Formula  Space group  System  Functional  Remark  Result
amorphous oxide of In and Zn in the atomic ratio 1:3  -  O atom (bonded to 1 In and 3 Zn; 3.06 Å from the defect) at an O vacancy holding one H (charge -1; as H on metal; the missing O was bonded to 1 In and 3 Zn; nearest metals Zn at 1.5 Å, Zn at 1.9 Å, In at 2.2 Å, Zn at 2.7 Å and Zn at 2.9 Å)  HSE06 on r²SCAN geometries  such values missed their lab check; a learned potential made the glass; it may ionize in a larger cell; metals trap two of the electrons, and in HSE06 such forms are almost never as stable as charge +1  ¹⁷O quadrupole coupling C_Q (eQV_zz/h) -3.11 MHz
NbSi2  P6222  free-standing 1.62 nm thick (10-10) film, 23 atomic layers, both faces Si-terminated and cut 0.66 Å above the next Si layer, 300 K, current along [1-210], by projection on atomic spheres  DFT-r2SCAN  -  proportion of the total ballistic conductance G_bal in atomic plane 13 from the top (a plane of silicon) 0.8 %; proportion of the total ballistic conductance G_bal in atomic plane 14 from the top (a plane of silicon) 0.5 %; proportion of the total ballistic conductance G_bal in atomic plane 15 from the top (a plane of niobium) 14.4 %; proportion of the total ballistic conductance G_bal in atomic plane 16 from the top (a plane of silicon) 0.6 %; proportion of the total ballistic conductance G_bal in atomic plane 17 from the top (a plane of silicon) 1.1 %; proportion of the total ballistic conductance G_bal in atomic plane 18 from the top (a plane of niobium) 7.2 %
C-type Y2O3  -  substitutional Si impurity at the Y site, Y site in a shell of 6 O, mean radius 2.28 Å, charge states 0 and -1 with net moments of 1 μB and 0 μB respectively, the 0 state being metastable  r²SCAN + one-dimensional multiphonon theory with HSE06 coupling  it has rearranged away from the named sites; one charge is never the lowest (negative U); such values missed their lab check badly, and real capture can be far faster  electron-capture cross section of the 0 charge state at 300 K, direct multiphonon process 5.1e-14 cm²
the aqueous cleavage of the Ge-Se bond of GeH2(OH)-SeGeH3 (a cluster model of GeSe) by HF  -  3 further explicit waters, etchant at 1 mol/L, associative path  ωB97M-V/SMD//B3LYP-D4  this method missed its lab check  complexation free energy at 25 °C (reactant complex minus separated reactants) 20.4 kJ mol⁻¹; G(TS1) − ΣG(isolated reactants) at 25 °C (Ge–F bond formation and 2 H transfers) 58.2 kJ mol⁻¹; ΔG of the adduct intermediate with respect to the separate reactants at 25 °C 54.3 kJ mol⁻¹; ΔG‡(TS2) with respect to the separated reactants for Ge–Se bond scission at 25 °C 65.4 kJ mol⁻¹; relative Gibbs energy of the post-reaction complex (25 °C, separated reactants as zero) 36.9 kJ mol⁻¹
a-InGaZnO (In:Ga:Zn = 1:3:6)  -  In atom (neighbours O at 2.02, 2.13, 2.14, 2.23 and 2.29 Å; nearest metal Zn at 3.00 Å; 4.92 Å from the defect) at an O vacancy with one H 2.4 Å away (charge 0; as H on metal; the missing O was bonded to 1 Ga and 2 Zn; the metals nearest to the vacant site are Zn at 1.6 Å, Ga at 1.8 Å, Ga at 2.7 Å, Zn at 2.9 Å and Zn at 3.4 Å)  LAK on r²SCAN geometries  a learned potential made the glass; this form is never the stable one in HSE06  s-orbital spin population in the atom's PAW sphere 0.002 electrons; on-site p spin magnetisation within the PAW radius 0.002 electrons; d-orbital spin population in the atom's PAW sphere 0.001 electrons
Mn at the Cu(111)/B1-TaN(111) CSL interface (Ta termination)  -  A = 0.72 nm² per solute, coincidence lattice of 13:9 surface meshes, azimuthal rotation 13.9°, TaN strained by -2.3% and -2.3%  RPBE  the same calculation in r2SCAN missed its lab check; an idealized interface, with no sites tried inside the TaN; the partner has distorted; the conductor would break within itself first  Rice-Wang embrittlement energy per solute atom, signed negative for embrittlers and positive for cohesion enhancers, solute ending up on the Cu fracture surface 0.16 eV
decomposition of Ni(CH2CHCH2)2* to Ni(CH2CHCH2)(CH2CHCH)* + H* over Ni/Si-terminated NiSi(111) in the presence of coadsorbed CH2CHCH2 (1.7 nm⁻²)  -  slab area 1.16 × 10⁻¹⁴ cm² per cell  r²SCAN+rVV10//rev-vdW-DF2  the same calculation in rev-vdW-DF2 missed its lab check on clean surfaces' barriers; the layer rearranges into a higher form than its reference, and a lower one may exist  energy barrier for the surface reaction from the adsorbed initial state 0.79 eV; apparent activation barrier, referenced to the gas-phase reactant -1.58 eV
Nb  No. 229  Li substitutional  DFT-r2SCAN  not checked against measurements  heat of solution of Li from bulk lithium 1.41 eV
splitting of adsorbed Rh(acac)(CO)2 into Rh(CH3C(O)CHC(CH2)O)(CO)2* and H* on Rh(111) with a preadsorbed Zn density of 15.9 per nm²  -  1.57 nm² cell, acac: acetylacetonate  harmonic transition-state theory on rev-vdW-DF2  this method missed its lab check on clean surfaces' barriers; may be too fast, as any rise to the separated fragments isn't counted  log10 k_fwd (s⁻¹) at 200 °C -1.1; log10 k_fwd (s⁻¹) at 300 °C 1.2; log10 k_fwd (s⁻¹) at 400 °C 2.7; log10 of the fraction of gas-phase collisions with the surface that lead to reaction at 300 °C -9.2
adsorbate-free Al(111)  -  band of the antisymmetric C-H stretch of CH3 bonded to N (2 modes per cell) at the reacting site after the step SiMe3(NMe2) → SiMe3* + NMe2*, computational cell 1.1 nm² in area  DFT-PBEsol  not checked against measurements; the product may have lower forms  infrared intensity per cell for polarization perpendicular to the surface 14 km/mol
amorphous-phase InGaZnO4  -  In atom (neighbours O at 2.12, 2.26 and 2.49 Å; H at 1.88 Å; nearest metal Ga at 2.87 Å; 1.88 Å from the defect) with the most spin in its sphere at an O vacancy with one H 2.7 Å away (charge 0; as H on metal; the missing O was bonded to 1 In, 1 Ga and 1 Zn; the metals nearest to the vacant site are In at 2.0 Å, Zn at 2.1 Å, Zn at 2.3 Å, Zn at 3.1 Å and In at 3.2 Å)  DFT-r2SCAN  a learned potential made the glass; the structure isn't a minimum in HSE06; it may ionize in a larger cell; this form is never the stable one in HSE06  s-orbital spin population in the atom's PAW sphere 0.143 electrons; on-site p spin magnetisation within the PAW radius 0.059 electrons; d-orbital spin population in the atom's PAW sphere -0.001 electrons
β-Si3N4(0001) with 6.0 NH2 and 6.0 NH per nm²  -  band of the umbrella of CH3 bonded to N (2 modes per cell) at the reacting site after the step N-H* + Mo(NtBu)2(NMe2)2 → N-Mo(NtBu)2(NMe2)* + HNMe2, 1.5 nm² cell  r²SCAN+rVV10  not checked against measurements; the product may have lower forms  infrared intensity per cell for polarization perpendicular to the surface 0.0 km/mol
second transition state in the aqueous cleavage of the Ge-N bond of GeF3-NH2 (a cluster model of the oxidised surface of a nitride of Ge) by water  -  3 further explicit waters, in pure water, associative path; at this point: H transfer  B3LYP-D4/C-PCM  -  germanium–nitrogen separation along the bond to the leaving group 1.834 angstrom; imaginary frequency (absolute value) 559 1/cm
4H-SiC  -  substitutional Be impurity at the Si site complexed with a substitutional Ge impurity at the Si site, 4H polytype, charge -1, spin 1/2, on the hexagonal site of Si and the hexagonal site of Si, about C1 symmetry, nucleus: Ge with 4 C at 1.94 to 1.98 Å, part of the defect, 4.84 Å from the atom with the most spin  PBEsol on HSE06 geometries  the isotropic part lacks core polarization  isotropic ⁷³Ge hyperfine constant 1.26 MHz; ⁷³Ge anisotropic hf coupling A_aniso (A∥ = A_iso + 2A_aniso) -1.65 MHz
wurtzite AlN  No. 186  substitutional Ga impurity at the Al site complexed with a substitutional O impurity at the N site, charge 0, spin 1/2, about Cs symmetry, nucleus: O with 3 Al at 1.81 to 1.83 Å, part of the defect, 2.51 Å from the atom with the most spin  r²SCAN on HSE06 geometries  this charge is never the stable one; in a test radical the isotropic part was over 25% off the all-electron value  isotropic part of the ¹⁷O hyperfine tensor -193 MHz; axial component of the ¹⁷O hyperfine tensor, (A∥ − A_iso)/2 -19.0 MHz
(101) face of α-cristobalite (SiO2) bearing 4.9 single silanols (≡Si–OH) per square nanometre  -  reaction O-Zr(NEtMe)2(OH)* + H2O → O-Zr(NEtMe)(OH)2* + HNEtMe (co-reactant's ligand exchange; following O-H* + Zr(NEtMe)4 → O-Zr(NEtMe)3* + HNEtMe and then O-Zr(NEtMe)3* + H2O → O-Zr(NEtMe)2(OH)* + HNEtMe; the grafted Zr is bonded to one O and one OH of the surface), simulation box cross-sectional area: 1.63 nm2  transition-state theory on RPBE//r²SCAN+rVV10  r2SCAN+rVV10 missed its lab check on barriers  log10 of the number of barrier crossings per second per free site from the gas at 1 Torr and 300 °C -1.0; log10 of the number of barrier crossings per second per free site from the gas at 1 Torr and 400 °C -0.7; log10 of the rate constant (s⁻¹) for reaction from the adsorbed state at 100 °C 4.0; log10 of the rate constant (s⁻¹) for reaction from the adsorbed state at 200 °C 5.6; log10 of the rate constant (s⁻¹) for reaction from the adsorbed state at 300 °C 6.7; log10 of the rate constant (s⁻¹) for reaction from the adsorbed state at 400 °C 7.4
amorphous oxide of In and Zn in the atomic ratio 1:2  -  O atom (bonded to 1 In and 2 Zn; 3.84 Å from the defect) at interstitial H (charge -1; as H on metal; nearest metals Zn at 1.6 Å, In at 1.8 Å, Zn at 2.4 Å, Zn at 2.9 Å and Zn at 3.1 Å)  DFT-r2SCAN  not checked against measurements; a learned potential made the glass; usually not the lowest form at this charge; without the cell's charged background, about 0.2 eV higher per unit of positive charge; with the core hole its sign may differ  initial-state oxygen 1s core-electron binding energy minus its mean value in the film without defects -0.60 eV; defect-induced initial-state shift in the O 1s binding energy of the same atom -0.02 eV
adsorbate-free Mo(110)  -  O atom (bonded to C and Ru) of intact adsorbed Ru(acac)3, surface coverage 0.65 nm⁻²  PBEsol ΔSCF on r²SCAN+rVV10 geometries  not checked against measurements; partly dissociated, with a bond stretched by over 18%; at best metastable, as a reacted form is lower; a charge-transfer final state, so the main line may lie higher  EB(O 1s) + Φ(adsorbate-free surface) − EB(O 1s of O bonded to 2 H in gas-phase H2O) -3.61 eV
amorphous Ga-Zn oxide (Ga:Zn = 1:2)  -  O atom (neighbours Ga at 1.83 Å (which has 4 O), Zn at 1.90 Å (3 O), Zn at 2.01 Å (4 O); 2.82 Å from the defect) at an O vacancy (charge 0; the missing O was bonded to 1 Ga and 3 Zn; nearest metals Zn at 1.5 Å, Ga at 1.7 Å, Zn at 2.0 Å, Zn at 3.1 Å and Zn at 3.2 Å), 1 eV broadening, energy scale calibrated to ZnO's measured peak  r²SCAN with a full core hole  such values missed their lab check; a learned potential made the glass  rising-edge energy at 0.25 Mb in the O K-edge absorption spectrum 531.56 eV; O K-edge XAS intensity-weighted average energy (IWAE, 528–548 eV) 538.95 eV; energy of the 1st of 5 peaks in the oxygen K-edge X-ray absorption spectrum 534.5 eV; absorption peak position E_peak at the O K edge (peak 2 of 5) 537.7 eV; O K-edge XANES peak position (peak 3 of 5) 540.2 eV; photon energy of the 4th of 5 absorption maxima at the oxygen K edge 543.4 eV
Ru  No. 225  sheared along [11-2] on (111) with all other stress components relaxed to a constant 2 GPa hydrostatic tension, stress and strain in excess of their hydrostatic values  RPBE  not checked against measurements; in r2SCAN an instability sets in before the peak  theoretical shear strength at the first true-stress peak 20.9 GPa; γ_eng at τ_peak 21 %
adlayer of NiCp on Al-terminated NiAl(100)  -  slab area 1.49 × 10⁻¹⁴ cm² per cell  rev-vdW-DF2  not checked against measurements  mean reaction energy per adsorbate for forming the adlayer from Ni(s), CH4(g) and H2(g), at 0.7 nm⁻² 3.53 eV; mean reaction energy per adsorbate for forming the adlayer from Ni(s), CH4(g) and H2(g), at 1.3 nm⁻² 3.59 eV; mean reaction energy per adsorbate for forming the adlayer from Ni(s), CH4(g) and H2(g), at 2.0 nm⁻² 3.63 eV; mean reaction energy per adsorbate for forming the adlayer from Ni(s), CH4(g) and H2(g), at 2.7 nm⁻² 3.68 eV; mean reaction energy per adsorbate for forming the adlayer from Ni(s), CH4(g) and H2(g), at 3.3 nm⁻² 3.97 eV; mean reaction energy per adsorbate for forming the adlayer from Ni(s), CH4(g) and H2(g), at 4.0 nm⁻² 4.38 eV
clean β-Ga2O3(010) slab  -  N atom (bonded to 2 C and Hf, and to Ga of the surface; N-C 1.47 to 1.48 Å, N-Hf 2.51 Å, N-surface Ga 1.94 Å; one of 2 alike) of intact adsorbed HfCp(NMe2)3, surface coverage 0.73 nm⁻²  r²SCAN on r²SCAN+rVV10 geometries  the surface is metastable, as it has a lower form; partly dissociated, with a bond stretched by over 18%; a bond of the surface opens  ground-state QTAIM charge of N -1.27 e; Bader atomic charge q(N) in the core-hole final state, hole charge counted -1.19 e; increase in the adsorbate's Bader electron population with the core hole (an overestimate of the charge transfer) 0.29
surface reaction CH2CHCHCH2_ads → CH2CHCHCH_ads + H_ads on single-crystal Ir(100)  -  -  optB88-vdW//rev-vdW-DF2  the same calculation in rev-vdW-DF2 missed its lab check  energy barrier for the surface reaction from the adsorbed initial state 0.48 eV; apparent activation barrier, referenced to the gas-phase reactant -2.46 eV
amorphous oxide of Ga and Zn in the atomic ratio 5:1  -  O atom (bonded to 2 Ga and 1 Zn; 2.85 Å from the defect) at an O vacancy (charge 0; the missing O was bonded to 2 Ga and 1 Zn; nearest metals Ga at 1.4 Å, Ga at 1.6 Å, Zn at 2.3 Å, Ga at 2.8 Å and Ga at 3.2 Å)  LAK on r²SCAN geometries  such values missed their lab check; a learned potential made the glass  ¹⁷O quadrupole coupling C_Q (eQV_zz/h) 5.13 MHz
reaction SiF3-SiH(SiH3)2 + F⁻ (Si-Si cleavage, aqueous, Si cluster model)  -  microsolvated by 3 extra waters, 1 mol/L etchant, associative route  B3LYP-D4/C-PCM  this method missed its lab check  Gibbs free energy increase at 25 °C between the two points that define the ωB97M-V barrier 76.8 kJ mol⁻¹
hexagonal GaN  -  substitutional Fe impurity at the Ga site complexed with a N monovacancy, μ_tot(q = +1) = 5 μB, μ_tot(q = 0) = 4 μB  DD-r²SCAN  -  generalised configuration coordinate offset ΔQ between the +1 and 0 charge states 1.74 amu^½ Å; max. atomic displacement, +1/0 0.15 angstrom
gas-phase dissociation BMe3(thf)⁺ → BMe2(thf) + CH3⁺  -  thf: tetrahydrofuran  ωB97M-V//ωB97X-D3(BJ)  not checked against measurements  D(0 K) 6.09 eV
AlIr  No. 221  nickel on an iridium site at an antiphase domain boundary lying on (110), 1/2[1-11] translation, with the structure then moved off ideal parallel to the fault plane  PBEsol on r²SCAN geometries  not checked against measurements; the reference site may not be converged  segregation energy at the site closest to the fault plane (negative = bound) -0.314 eV
amorphous oxide of In and Zn in the atomic ratio 2:1  -  In atom (neighbours O at 2.09, 2.09, 2.18, 2.19, 2.27 and 2.55 Å; nearest metal In at 3.28 Å), sample 7, generated by quenching, no defect introduced  LAK ΔSCF on r²SCAN geometries  not checked against measurements; a learned potential made the glass  In 3d core-level binding energy shift relative to the In average in the defect-free film -0.07 eV
a-InGaZnO (In:Ga:Zn = 1:2:1)  -  O atom (bonded to 1 In and 2 Ga; 3.03 Å from the defect) at interstitial H (charge -1; as a hydroxyl; nearest metals Zn at 2.5 Å, Zn at 2.5 Å, Ga at 2.6 Å, Ga at 2.6 Å and Ga at 2.9 Å)  LAK on r²SCAN geometries  such values missed their lab check; a learned potential made the glass; metals trap two of the electrons, and in HSE06 such forms are almost never as stable as charge +1; includes a lasting rearrangement of the glass  ¹⁷O quadrupole coupling C_Q (eQV_zz/h) -4.51 MHz
a shorted capacitor of polar (Pca21) Hf0.5Zr0.5O2 (001) on Ti-ended TiN(111) and under Ir(111)  -  8 cation planes thick, ordered alloy, rock-salt TiN and fcc Ir strained to fit the film, abrupt single-domain model, polarization counted from cubic fluorite, polarized away from the top interface, at the interface that the polarization points toward  r²SCAN+rVV10  not checked against measurements; the top electrode is strained by up to 6.9%; the film became distorted at an interface; the film reconstructed here  film–electrode spacing, measured from the outermost cations to the first electrode plane 2.66 angstrom; intralayer buckling of the electrode's 1st layer 0.15 angstrom; area-normalized Bader charge of the adjacent half-electrode 5.92 e/nm²; average atoms-in-molecules (AIM) charge q(O) of the film's outermost oxygen -1.42 e; maximum protrusion of film oxygen beyond the film's outermost cations 1.56 angstrom
clean TiN(100) slab  -  F atom (bonded to C) of intact adsorbed CF, surface coverage 0.86 nm⁻²  RPBE ΔSCF on r²SCAN+rVV10 geometries  not checked against measurements; at best metastable, as a reacted form is lower  F 1s binding energy shift relative to F bonded to H in gas-phase HF (work function of the adsorbate-free surface added) -6.20 eV